| Compound | Symmetry | System | Method | Remark | m_e* [m_0] | expt. |
|---|---|---|---|---|---|---|
| CdAlGaS4 | I-4 | -1% biaxial strain in the (110) plane | DFT-PBEsol | - | 0.24 | - |
| ordered MoS1.5Se0.5 | P3m1 | - | PBE+D3(BJ) | - | 0.58 | - |
| beta-silicon nitride | - | - | DFT-PBEsol | - | 0.49 | Si3N4 (amorphous): electron mass 0.5 m_e (film, approximate value) |
| Ba3ZrTi2O9 | P4mm | - | vdW-DF2 | - | 0.69 | - |
| HfSiO4 (hafnium silicate) | P2 | - | RPBE | doubtful | 1.88 | - |
| ordered W0.5Mo0.5S1.5Se0.5 | Cm | +0.75% biaxial strain in the (100) plane | PBE+D3(BJ) | doubtful | 0.59 | - |
| Ag2Sc2TeSe3 | Fmm2 | - | DFT-PBE | - | 1.24 | - |
| ordered Zr0.25Hf0.25Ti0.5O2 | P-1 | -1% biaxial strain in the (001) plane | DFT-PBE | - | 0.99 | - |
| ordered In0.4Al0.4Ga0.2Sb | C2 | - | DFT-PBEsol | - | 0.03 | - |
| ordered GaTe0.25Se0.25S0.5 | P3m1 | - | vdW-DF2 | doubtful: the gap is so narrow that the bands may be inverted | 0.12 | - |
| ScAl3O6 | R3 | on the lattice of ScGa3O6 | DFT-PBEsol | - | 0.51 | - |
| ordered Ge0.5Si2.5N4 | R-3m | at 12 GPa | DFT-PBEsol | - | 0.33 | - |
| rutile (titanium dioxide) | - | -3% biaxial strain in the (001) plane | DFT-PBEsol | doubtful | 0.82 | unstrained TiO2 (anatase, I41/amd): electron mass 1 m_e (smallest effective mass, slightly oxygen-deficient) |
| KRbInLiCl6 | F-43m | - | DFT-r2SCAN | - | 0.55 | - |
| Sn2SeO3 | R-3m | - | DFT (LDA) | - | 0.27 | - |
| ZnSnO2 | P4mm | - | PBE+D3 | - | 0.51 | - |
| Y2O3 (yttria) | P-421c | - | DFT-PBEsol | - | 0.50 | - |
| ordered AlAs0.25Sb0.5P0.25 | Pm | - | PBEsol+D3(BJ) | - | 0.13 | - |
| ordered YIn0.5Ga0.5N2 | R3m | - | revTPSS | - | 0.33 | - |
| Hf2Zr3S7Se3 | P3m1 | +3% biaxial strain in the (0001) plane | rev-vdW-DF2 | - | 0.92 | - |
| ScIn2GaO6 | P-6m2 | - | DFT-r2SCAN | - | 0.27 | - |
| SnSi2C3 | I-4m2 | -2.4% biaxial strain in the (001) plane | DFT-PBEsol | - | 0.30 | - |
| ordered Mg0.25Zn0.75S0.75Se0.25 | R3m | +0.5% uniaxial strain along [1-100] | DFT-PBEsol | - | 0.16 | - |
| ScBiO2S | I4mm | - | DFT-PBE | - | 0.49 | - |